DFT results

We ran PBEsol on rhombohedral ordered Pb3P0.5As1.5 (space group R-3m, No. 166) ((0001)-plane biaxial strain: +1.5%, cell clamped out of plane) and found that its E(ε) − E(0) is 3.934 meV/atom and its half-trace of the in-plane stress tensor (compression negative) is 1.279 GPa.
We ran PBE on monoclinic Zn2MgO3 (space group Cm, No. 8) (uniaxial strain ε = +0.8% along [100]) and found that its E(ε) − E(0) is 0.250 meV/atom and its applied uniaxial stress (σ > 0 for tension) is 0.930 GPa.
We ran HSE06@PBE on a free-standing 2D crystal of In4N3Cl3 and found that its calculated VBM–CBM gap is 1.97 eV.
When ScMgGe (space group P63/mmc) is calculated with PET-OMAD-S (machine-learned potential) (remark: without LO-TO splitting), the highest phonon wavenumber at q = 0 (without LO–TO splitting) is 323 cm^-1.
When tetragonal V2TaO6 (space group P42nm, No. 102) is calculated with PBE+U, the formation enthalpy is -2.85 eV/atom.
We ran MACE-MPA-0 (machine-learned potential) on monoclinic TiWNb2O8 (space group Pm, No. 6) (remark: without LO-TO splitting) and found that its highest phonon wavenumber at q = 0 (without LO–TO splitting) is 550 cm^-1.
When trigonal Zn2PCl (space group P3m1, No. 156) is calculated with r²SCAN+D3(BJ), the volume per atom is 21.8 Å³ per atom.
We ran MACE-MPA-0+D3(BJ) (machine-learned potential) on trigonal ordered CuIn0.5Ga0.5O2 (space group P-3m1, No. 164) (+2.4% isotropic strain within the (0001) plane) and found that its volume per atom is 13.1 Å³ per atom.